Simulation summary

crystal & symmetry & case & method & theoretical energy band gap [eV] \\
\hline
O$_6$Sn$_5$Zn & Pmm2 & - & HSE06@PBE & 0.52 \\
Mo$_2$N$_5$W$_3$ & Cm & ε$_{biax}$ = +1% in the (100) plane, all other strains zero & WC & 0.00 \\
BiCl$_3$ & C2/m & fixed BiBr$_3$ cell & PBEsol+D3 & 3.00 \\
La2CrMnS6 & Fm-3m & on the lattice of La2TiMnS6 & DFT (LDA) & 0.00 \\